Compound & Symmetry & Case & Functional & Result & expt. \\
\hline
ScTaSe2Te2 & P-6m2, No. 187 & - & PBE+D3(BJ) & density 7.132 g/cm³; mean distance to the nearest neighbour 2.734 Å; lattice constant a 3.742 Å; lattice constant c 12.27 Å; mean distance from the Ta site to its 6 nearest neighbours 2.810 Å & - \\
tetragonal IrAl$_{6}$ & I4/mmm & - & DFT-PBEsol & density 5.379 g/cm³; mean distance to the nearest neighbour 2.732 Å; lattice constant a 2.845 Å; lattice constant c 27.01 Å; mean distance from the Ir site to its 8 nearest neighbours 2.582 Å & - \\
δ-HfN & - & - & DFT-PBEsol & density 13.97 g/cm³; lattice constant a 4.507 Å; mean distance from the Hf site to its 6 nearest neighbours 2.253 Å & density 13.6 g/cm³ (NaCl type), a = 4.525 Å (rock-salt) \\
rhombohedral Au$_{3}$Zn$_{2}$ & R$\bar{3}$m & - & DFT-PBE & density 14.18 g/cm³; mean distance to the nearest neighbour 2.761 Å; lattice constant a 2.942 Å; lattice constant c 33.83 Å; mean distance from the Au site to its 12 nearest neighbours 2.920 Å & - \\
monoclinic GaInSb$_{2}$ & C2/m & - & DFT-PBE & density 6.798 g/cm³; mean distance to the nearest neighbour 2.949 Å; lattice constant a 7.956 Å; lattice constant b 3.295 Å; lattice constant c 8.031 Å; β of the conventional cell 96.57 ° & - \\
monoclinic ZnCd$_{5}$Se$_{5}$Te & Cm & - & DFT-PBEsol & density 5.667 g/cm³; mean distance to the nearest neighbour 2.587 Å; lattice constant a 14.23 Å; lattice constant b 4.295 Å; lattice constant c 12.18 Å; β of the conventional cell 115.1 ° & - \\
hexagonal YNiAl & P$\bar{6}$2m & - & DFT-PBEsol & density 5.483 g/cm³; mean distance to the nearest neighbour 2.656 Å; lattice constant a 7.013 Å; lattice constant c 3.723 Å; mean distance from the Ni site to its first shell of neighbours 2.714 Å & a = 7.04, c = 3.84 Å (ZrNiAl type) \\
zinc-blende GaSb & F$\bar{4}$3m & +3% biaxial strain parallel to (001) & DFT-PBEsol & density 5.401 g/cm³; mean distance to the nearest neighbour 2.676 Å; shortest distance from Ga to its first shell of neighbours 2.676 Å; longest distance from Ga to its first shell of neighbours 2.676 Å; strain normal to the (001) plane -2.792 % & unstrained GaSb (F-43m): density 5.61 g/cm³ (300 K) \\
rhombohedral In$_{4}$AlSb$_{5}$ & R3m & - & DFT (r2SCAN) & density 5.344 g/cm³; mean distance to the nearest neighbour 2.785 Å; lattice constant a 4.584 Å; lattice constant c 56.10 Å; mean distance from the Sb site to its 4 nearest neighbours 2.807 Å & - \\
cubic Rb$_{2}$YAuCl$_{6}$ & Fm$\bar{3}$m & - & DFT-PBE & density 3.572 g/cm³; mean distance to the nearest neighbour 2.878 Å; lattice constant a 10.76 Å; mean distance from the Rb site to its 12 nearest neighbours 3.804 Å & - \\
monoclinic BiSbS$_{3}$ & C2/m & - & PBE+D3(BJ) & density 5.910 g/cm³; mean distance to the nearest neighbour 2.571 Å; lattice constant a 14.22 Å; lattice constant b 3.843 Å; lattice constant c 8.796 Å; β of the conventional cell 93.60 ° & - \\
tetragonal PtCu & I4$_{1}$/amd & - & DFT-PBE & density 15.34 g/cm³; mean distance to the nearest neighbour 2.698 Å; lattice constant a 3.816 Å; lattice constant c 7.689 Å; mean distance from the Pt site to its 12 nearest neighbours 2.705 Å & PtCu (hongshiite, R-3m): density 15.63 g/cm³ \\